{"formula": "KNa2TlBrCl3", "sg": "No. 6", "case": "+1.5% (001) biaxial strain", "xc": "GGA-PBEsol", "E_strained − E_unstrained [meV atom⁻¹]": 1.062, "average in-plane stress (tensile positive) [GPa]": 0.408}
{"formula": "Sr2IrH5", "sg": "I4mm", "case": "+2.4% uniaxial strain along [001]", "xc": "LDA", "E_strained − E_unstrained [meV atom⁻¹]": 2.075, "uniaxial tensile stress (negative in compression) [GPa]": 2.129}
{"formula": "Hf3C2N", "sg": "P-3m1", "case": "+1.8% shear strain between [0001] and [1-100]", "xc": "SevenNet-0 (machine-learned potential)", "E_strained − E_unstrained [meV atom⁻¹]": 1.829, "stress in shear [GPa]": 2.664}
{"formula": "SrCO3 (strontium carbonate)", "sg": "No. 160", "case": "+1.5% axial strain in the [0001] direction", "xc": "GGA-PBEsol", "E_strained − E_unstrained [meV atom⁻¹]": 0.274, "uniaxial tensile stress (negative in compression) [GPa]": 0.644}